Within vdW-DF, the L12 Fe$_{3}$Ni (111) surface (8.0-Å-thick slab) is found to have an electron work function of 4.7 eV.
Within HSE06 hybrid DFT, a (110) slab of titanium chromium nitride (TiCrN$_{2}$) in P4/mmm, tetragonal (6.2-Å-thick slab) (remark: doubtful: this k-mesh is coarse for a metal) is found to have an electron work function of 3.3 eV.